{"formula": "reaction Zn(Me-amd)(C2H5)* → Zn(C2H5)* + Me-amd* on Ni(111)", "case": "Me-amd: N,N'-dimethylacetamidinate", "xc": "r²SCAN+rVV10//rev-vdW-DF2", "remark": "the same calculation in rev-vdW-DF2 missed its lab check; no saddle was found on the path", "top of the proposed energy profile, referenced to the adsorbed reactant [eV]": 0.01, "E_max of the proposed path vs. gas-phase reactant [eV]": -2.88}
{"formula": "silylated SiO2 (α-cristobalite, (101) face) with 2.4 –OSi(CH₃)₃ and 2.4 residual OH per nm²", "case": "C atom (in a molecule with no bond to the surface; bonded to 2 O and C) of intact adsorbed tBuCOOH, coverage 0.61 × 10¹⁴ cm⁻²", "xc": "PBEsol ΔSCF on r²SCAN+rVV10 geometries", "remark": "not checked against measurements; one of several forms of this termination; at best metastable, as a reacted form is lower", "core-level C 1s binding-energy shift (relative to C bonded to 2 O and C in gaseous tBuCOOH) [eV]": -0.93}
{"formula": "Al(acac)(CH3) adsorbed on Al-terminated NiAl(100)", "case": "acac: acetylacetonate", "xc": "rev-vdW-DF2", "nearest surface Al distance from adsorbate C [Å]": 2.07, "nearest surface Al distance from adsorbate O [Å]": 1.83, "length of the longest Al-C bond within the adsorbed species [Å]": 2.48, "d_max(C-C) within the adsorbate [Å]": 1.52, "Al-O bond length of the adsorbed species [Å]": 1.85, "C-O bond length of the adsorbed species [Å]": 1.60}
{"formula": "In-Ga-O in the amorphous phase (In:Ga at. ratio 1:5)", "case": "O atom (of those within 4 Å) whose 1s level changes most at an O vacancy (charge +2)", "xc": "r²SCAN with half a core hole", "remark": "such values missed their lab check; a learned potential made the glass; some sites aren't minima in HSE06; most sites include a lasting rearrangement of the glass", "O K-edge absorption onset shift relative to the same atom without the defect, maximum over 38 sites [eV]": 0.87, "1σ dispersion of the change in onset position of the oxygen K absorption edge over 38 sites [eV]": 0.70, "averaged shift in the absorption threshold energy of the O K edge relative to the same atom without the defect, 4 sites bonded to 2 Ga [eV]": -1.35, "averaged shift in the absorption threshold energy of the O K edge relative to the same atom without the defect, 20 sites bonded to 3 Ga [eV]": 0.23, "O K-edge onset shift relative to the same atom without the defect, averaged over the 4 sites bonded to 2 In and 2 Ga [eV]": 0.20, "O K-edge onset shift relative to the same atom without the defect, averaged over the 6 sites bonded to 1 In and 2 Ga [eV]": -0.39}